Computed values

Formula  System  Method  Remark  Relative energy (polar Pca2_1 phase = 0) [meV per formula unit]
tetragonal P42/nmc HfO2 co-doped with Y on 3.12% of cation sites and H on 1.56% of anion sites  no applied stress, one SQS realization with cell contents Hf31YO63H  HSE06 on r2SCAN+rVV10 geometries  the same calculation in r2SCAN+rVV10 missed its lab check  71.4